Calculated properties

formula; space group; system; method; remark; result
BN; F-43m; N vacancy, overall spin moment 0 μB when the defect charge is +1, 1 μB when it is 0; r²SCAN; -; "offset ΔQ of the potential energy curve minima for charge states +1 and 0 1.09 amu^½ Å; largest single-atom relaxation between charge states +1 and 0 0.13 Å"
amorphous In-Ga-Zn-O (In:Ga:Zn = 1:4:1); -; "O atom (bonded to 1 In, 1 Ga and 1 Zn; 2.86 Å from the defect) at an O vacancy holding one H (charge +1; as H on metal; the missing O was bonded to 1 In and 2 Ga; nearest metals Ga at 2.0 Å, In at 2.1 Å, Ga at 2.2 Å, Ga at 3.1 Å and In at 3.6 Å)"; LAK on r2SCAN geometries; "such values missed their lab check; a learned potential made the glass"; C_Q(¹⁷O) 4.69 MHz
gaseous Co(MeCp)2; -; name: bis(methylcyclopentadienyl)cobalt; G0W0@ωB97X-D3(BJ)//ωB97X-D3(BJ); not checked against measurements; "binding energy of the occupied level numbered 19 from the HOMO, degenerate sets counted once 13.2 eV; binding energy of the occupied level numbered 20 from the HOMO, degenerate sets counted once 13.4 eV; binding energy of the occupied level numbered 21 from the HOMO, degenerate sets counted once 13.6 eV; binding energy of the occupied level numbered 22 from the HOMO, degenerate sets counted once 13.8 eV; binding energy of the occupied level numbered 23 from the HOMO, degenerate sets counted once 14.2 eV; binding energy of the occupied level numbered 24 from the HOMO, degenerate sets counted once 14.2 eV"
the aqueous cleavage of the Si-Cl bond of Si(SiH3)3-Cl (a cluster model of silicon after a halogen's etch) by F⁻; -; 6 further explicit waters, etchant at 1 mol/L, associative path; PBE0-D3(BJ)/SMD//B3LYP-D4; "this method missed its lab check; rough, as its top isn't a saddle"; "Gibbs free energy barrier at 25 °C (largest rise from the reactants or any preceding minimum) 28.5 kJ mol⁻¹; base-10 logarithm of the per-bond Eyring rate in s⁻¹ at 25 °C and an etchant concentration of 1 mol L⁻¹ 7.8"
gas-phase Mn(OH)(CO)3 fragmentation yielding Mn(OH)(CO)2 and CO; -; -; CCSD(T)//ωB97X-D3(BJ); "not checked against measurements; some of this molecule's thresholds have a large triples correction; a ground state's spin is unsure; spin-contaminated"; bond cleavage energy at 0 K 1.70 eV
Co substituting for Ru at the Σ5 (210)[001] symmetric tilt grain boundary in CsCl-type RuAl; -; 0.84 solute atoms per nm²; LDA + Landauer transport; "the same calculation in r2SCAN missed its lab check on pure metals' clean boundaries; what a magnetic solute adds depends strongly on the functional; may not be converged"; "AR_↑ 3.61 fΩ m²; spin-down areal resistance 3.55 fΩ m²"
P-doped silica glass (PSG, atomic P/Si = 1/8, Si32P4O74 supercell); -; reaction Si-O + H2S → Si-SH + H-O of one molecule with one Si-O bond, attack on the Si of an SiO4 unit at one 1.63 Å bond chosen for a low saddle point, leaving O shared by 2 Si with a bridging angle of 127°; rev-vdW-DF2 on r2SCAN+rVV10 geometries; "the same calculation in r2SCAN+rVV10 missed its lab check on reaction energies; the glass is a bond-switching model"; ΔEr with respect to the isolated gas molecule and the empty glass host (exothermic if < 0) 0.58 eV
amorphous In-Ga-Zn-O (In:Ga:Zn = 3:1:1); -; "In atom (bonded to 5 O; 3.80 Å from the defect) at an O vacancy holding one H (charge -1; as H on metal; the missing O was bonded to 2 In and 2 Zn; nearest metals Zn at 1.8 Å, Zn at 1.9 Å, In at 2.1 Å, In at 2.6 Å and Zn at 3.7 Å)"; r²SCAN; "not checked against measurements; a learned potential made the glass; it may ionize in a larger cell; metals trap two of the electrons, and in HSE06 such forms are almost never as stable as charge +1; without the cell's charged background, about 0.2 eV higher per unit of positive charge; with the core hole its sign may differ"; "In 1s XPS binding energy shift (initial-state approximation) referenced to the mean of all In sites in the defect-free film -0.04 eV; initial-state In 1s core-level shift (CLS) from the same atom's binding energy in the pristine structure 0.10 eV"
orthorhombic PbZrO3; -; Mo substituting for Zr; r²SCAN; this charge state isn't settled; QTAIM charge of the Mo atom with the defect in the -4 charge state 1.74 e
CO adsorbed on α-cristobalite SiO2(101) with 4.9 OCH3 per nm²; -; coverage 0.61 per nm², intact; rev-vdW-DF2//r2SCAN+rVV10; "not checked against measurements; at best metastable, as a reacted form is lower in r2SCAN+rVV10"; adsorption energy, negative when adsorption is favourable -0.08 eV
a-InGaZnO4 obtained at a quenching rate of 270 K ps⁻¹; -; "O atom (bonded to 1 In, 1 Ga and 1 Zn; 2.74 Å from the defect) at two interstitial H from a split H2 (charge 0; as one H on metal and a hydroxyl; the metals nearest to either H are Zn at 1.7 Å, In at 2.1 Å, Zn at 2.5 Å, Zn at 2.5 Å and In at 2.7 Å)"; r²SCAN; "such values missed their lab check; a learned potential made the glass"; "C_Q(¹⁷O) 5.80 MHz; quadrupolar asymmetry parameter ηQ 0.26"
interstitial H in amorphous In-W oxide (In:W = 14:1); -; charge -1, as a hydroxyl whose O is bonded to In at 2.17 Å, In at 2.26 Å, with the next O 1.76 Å from H; r²SCAN; "a learned potential made the glass; this method's wavenumbers just missed their lab check"; "harmonic O-H stretching frequency 3300 cm-1; O-H bond length 0.987 Å; Bader atomic charge of H 0.61 e"